Calculated properties

Q: What does PBEsol give for orthorhombic Au-Cu-Al compound AuCuAl₄ [Cccm] (-1.2% strain applied along the [100] axis)?
A: The cell volume per atom is 15.7 A^3/atom.

Q: What does PET-OMAD-S (machine-learned potential) give for tetragonal Au-La compound Au₃La [P4/mmm]?
A: The C11 is 107.9 GPa, the C12 is 123.0 GPa, the C13 is 125.0 GPa, the C33 is 149.9 GPa and the C44 is 18.47 GPa.

Q: What does PBE give for an atomically thin sheet of GeSe (germanium(II) selenide)?
A: The lowest zone-center optical phonon frequency (negative if imaginary) is 73.45 1/cm.

Q: What does LDA give for AgScSe2 [P4/mmm] (remark: doubtful: it includes the strain energy of another functional's geometry)?
A: The heat of formation is -0.94 eV/atom.

Task: estimate the GFN1-xTB (tight binding) result for hexagonal Ge₃C [P6₃mc] ((0001) biaxial strain, ε_∥ = +2.25%, ε_⊥ = 0).
Answer: DOS near E_F (about ±0.2 eV) 0.127 states/eV per atom, total energy per atom referenced to zero strain 11.07 meV atom⁻¹ and average in-plane stress (σ_xx + σ_yy)/2 (tensile > 0) 3.846 GPa

Task: estimate the PBE result for trigonal lithium magnesium gallium germanide (LiMgGa₂Ge₂) [P3m1].
Answer: DOS near E_F (about ±0.2 eV) 0.289 states/eV per atom

Task: estimate the r2SCAN result for monoclinic ordered Sn₀.₅Si₀.₅O₂ [P2].
Answer: density 3.365 g/cm^3, avg. NN distance r_NN 1.700 Å, lattice parameter along the a axis 5.516 Å, b-axis lattice constant 6.080 Å, cell length c 9.310 Å and conventional unit cell angle β 91.82 degrees

Task: estimate the PBEsol+D3(BJ) result for orthorhombic cesium selenide (Cs₂Se₅) [P2₁2₁2₁] (remark: doubtful: the k-points may have missed a band edge, or a crossing of bands).
Answer: CBM effective mass 1.15 m_0

Task: estimate the PBE result for SnSi3O8 [C2].
Answer: calculated bandgap energy 3.45 eV

Q: What does PBEsol give for monoclinic platinum nickel tin silicide (PtNi₃Sn₂Si₂) [Pm] (remark: doubtful: it includes the strain energy of another functional's geometry)?
A: The heat of formation is -0.45 eV/atom.

Q: What does PBE give for monoclinic ordered Si₀.₅Ge₀.₅ [C2/m] (-0.75% isotropic strain within the (100) plane)?
A: The directional harmonic mean hole mass ⟨1/m_h*⟩⁻¹ is 0.135 m_0, the total energy per atom referenced to zero strain is 1.421 meV atom⁻¹ and the average in-plane stress (σ_xx + σ_yy)/2 (tensile > 0) is -1.346 GPa.

Task: estimate the LDA result for rock-salt sodium hydride (+2.4% strain applied along the [001] axis).
Answer: calculated bandgap energy 3.40 eV

Q: What does PBE give for rhombohedral BiScO₃ (bismuth scandium oxide) [R3c]?
A: The lattice parameter along the a axis is 5.783 Å, the cell length c is 14.62 Å, the density is 7.103 g/cm^3, the avg. NN distance r_NN is 2.120 Å and the minimum distance from Bi to any other atom is 2.312 Å.

Q: What does PBEsol give for fcc copper?
A: The C44 is 92.15 GPa, the polycrystalline Poisson's ratio ν (Hill average) is 0.341, the aggregate compressional wave velocity V_P is 5.123 km/s, the transverse sound velocity v_t of the polycrystalline aggregate is 2.515 km/s and the Debye temperature from elastic constants is 374.2 K.
Measurements on it find a C44 of 75 GPa (single crystal, 300 K), a Poisson's ratio of 0.33 (polycrystal, cast), a longitudinal speed of sound of 5.01 km/s (298 K), a transverse speed of sound of 2260 m/s (mean value) and a Debye temperature of 342 K (fcc, 0 K, calorimetric).

Task: estimate the r2SCAN result for Ta2NbN3 [R32] (remark: doubtful: differences from other cells or methods may come from unequal k-meshes, smearings or other settings; without LO-TO splitting).
Answer: ω_max(Γ) 589 1/cm

Task: estimate the PBEsol result for Mg4HfN4 [P-43m].
Answer: directional harmonic mean hole mass ⟨1/m_h*⟩⁻¹ 1.215 m_0

Q: What does PBEsol give for CdGa2O4 [Cc]?
A: The average distance from the Cd site to its 5 nearest neighbors is 2.386 Å.

Task: estimate the r2SCAN result for orthorhombic Ba-In-Al-Bi compound Ba₁₀InAl₁₀Bi [Pmm2] (+0.8% isotropic strain within the (001) plane).
Answer: DOS near E_F (about ±0.4 eV) 0.453 states/eV per atom, total energy per atom referenced to zero strain 0.923 meV atom⁻¹ and average in-plane stress (σ_xx + σ_yy)/2 (tensile > 0) 0.539 GPa

Q: What does PBE+D3(BJ) give for PbMgSSe [P-6m2] (on the lattice of PbCdSSe)?
A: The directional harmonic mean hole mass ⟨1/m_h*⟩⁻¹ is 0.578 m_0.

Task: estimate the PBE result for rhombohedral strontium lead chloride (SrPbCl₄) [R-3m].
Answer: Hill shear modulus 12.07 GPa, E_VRH 32.51 GPa, C11 50.56 GPa, C12 25.09 GPa and C13 30.24 GPa

Task: estimate the PET-OMAD-S+D3(BJ) (machine-learned potential) result for trigonal Cd₂AsCl [P3m1].
Answer: heat of formation -0.26 eV/atom

Q: What does r2SCAN give for tetragonal tin bismuth selenide (SnBi₂Se₄) [I-4m2]?
A: The heat of formation is -0.33 eV/atom.

Q: What does SevenNet-0+D3(BJ) (machine-learned potential) give for trigonal magnesium cadmium zinc oxide (MgCdZn₂O₄) [P3m1] (+0.75% strain applied along the [11-20] axis)?
A: The cell volume per atom is 13.2 A^3/atom.

Task: estimate the MACE-MPA-0 (machine-learned potential) result for Cd2Zn3S3Se2 [R3m] (remark: without LO-TO splitting).
Answer: ω_max(Γ) 305 1/cm